DFT results

crystal & space group & method & result \\
\hline
In3AlO6 & R-3 & py-sc-fermi, on r2SCAN's energies with HSE06's band edges & E_F − E_V at 700 K 1.36 eV; base-10 logarithm of the hole carrier concentration per cubic centimeter at 700 K 11.7 \\
ZrTi2Te & Cmcm, No. 63 & r2SCAN & V/N 19.9 Å³ per atom \\
IrBe (110) & Pm-3m, No. 221 & r2SCAN & adsorption energy of the undissociated N2 molecule with the r²SCAN meta-GGA -0.73 eV \\
La5Ge3 (10-11) & P6_3/mcm, No. 193 & PBEsol & WF 2.85 eV \\
Sr3GeN3 (01-12) & R-3, No. 148 & r2SCAN & surface formation energy 0.75 J m⁻² \\
HfFeAl5 & P4/mmm, No. 123 & r2SCAN & bulk modulus K 111 GPa \\
HfTaGaC & P-3m1 & r2SCAN & enthalpy of formation -0.70 eV atom⁻¹ \\
Y6SbS4 & Cmcm & r2SCAN+rVV10 & enthalpy of formation -1.95 eV atom⁻¹ \\
U2Ni21B6 & Fm-3m, No. 225 & r2SCAN & crystal density 10.04 g/cc; decomposition energy ΔE_d (compound minus competing phases) -23 meV per atom; energy of cohesion 5.33 eV atom⁻¹; total density of states (TDOS) at E_F 0.77 per eV per atom \\
HfTi3N2 & Amm2, No. 38 & r2SCAN & enthalpy of formation -1.40 eV atom⁻¹ \\
Ni7Si3 & C2/m, No. 12 & revTPSS & V/N 10.5 Å³ per atom \\
rocksalt ZrN & Fm-3m, No. 225 & r2SCAN & ⟨γ⟩_Wulff 1.624 J m⁻²; percentage area of the main crystallographic form in the equilibrium habit 93 %; ECS flatness 1; elongation of the Wulff shape 1; sphericity Ψ of the equilibrium particle shape 0.82; energy of formation of a 5 nm nanocrystal -1.759 eV atom⁻¹ \\
Zn8MnTa15N32 (1-11) & P1, No. 1 & r2SCAN & surface formation energy 1.68 J m⁻² \\
Ta2Cr & I4/mmm, No. 139 & LDA & bulk modulus K 235 GPa \\
Cd4TeS3 & R3m & QSGW & minimum vertical gap E_g,dir in qsGW 1.37 eV \\
Si5O(PO4)6 & R-3, No. 148 & HSE06 & V/N 12.1 Å³ per atom \\